DFT results

With r²SCAN, we obtain for Sc₂Zn₅Sn (space group Cmcm, orthorhombic) a reflectance (450 nm) of 50 %, a reflectance (550 nm) of 50 %, a reflectance (633 nm) of 55 % and a reflectance (650 nm) of 56 %.

With r²SCAN, we obtain for Pd₂PtGa₂ (space group Cmc2₁, orthorhombic) a reflectance (450 nm) of 52 %, a reflectance (550 nm) of 50 %, a reflectance (633 nm) of 56 % and a reflectance (650 nm) of 57 %.

Calculations on HfNi₂Al₅ (space group I4/mmm, tetragonal) with r²SCAN yield a reflectance (450 nm) of 47 %, a reflectance (550 nm) of 51 %, a reflectance (633 nm) of 52 % and a reflectance (650 nm) of 53 %.

Calculations on Ba₆MgZn₅ (space group Cmmm, orthorhombic) with r²SCAN yield a reflectance (450 nm) of 62 %, a reflectance (550 nm) of 60 %, a reflectance (633 nm) of 50 % and a reflectance (650 nm) of 49 %.

Calculations on NiBi4 (space group P4/nbm) with r2SCAN+rVV10 yield a reflectance (450 nm) of 67 %, a reflectance (550 nm) of 67 %, a reflectance (633 nm) of 68 % and a reflectance (650 nm) of 69 %.

Calculations on CaFeRuSi2 (space group I-4m2) with r²SCAN yield a reflectance (450 nm) of 45 %, a reflectance (550 nm) of 46 %, a reflectance (633 nm) of 49 % and a reflectance (650 nm) of 49 %.

Calculations on Ba₃Mg (space group P4/mmm, tetragonal) with r²SCAN yield a reflectance (450 nm) of 44 %, a reflectance (550 nm) of 47 %, a reflectance (633 nm) of 54 % and a reflectance (650 nm) of 56 %.

Calculations on Zr4InSbN2 (space group P-6m2) with r²SCAN yield a reflectance (450 nm) of 53 %, a reflectance (550 nm) of 55 %, a reflectance (633 nm) of 56 % and a reflectance (650 nm) of 57 %.

Calculations on ordered CoGa₀.₅Al₀.₅ (space group P4/mmm, tetragonal) with r²SCAN yield a reflectance (450 nm) of 42 %, a reflectance (550 nm) of 46 %, a reflectance (633 nm) of 49 % and a reflectance (650 nm) of 50 %.

With r²SCAN, we obtain for SrLa₃Co (space group Cmmm, orthorhombic) a reflectance (450 nm) of 56 %, a reflectance (550 nm) of 57 %, a reflectance (633 nm) of 55 % and a reflectance (650 nm) of 55 %.

With r²SCAN, we obtain for La2MnAuC (space group P4/mmm) a reflectance (450 nm) of 43 %, a reflectance (550 nm) of 48 %, a reflectance (633 nm) of 50 % and a reflectance (650 nm) of 51 %.

Calculations on UCo₅ (space group R-3m, rhombohedral) with r²SCAN yield a reflectance (450 nm) of 57 %, a reflectance (550 nm) of 59 %, a reflectance (633 nm) of 60 % and a reflectance (650 nm) of 61 %.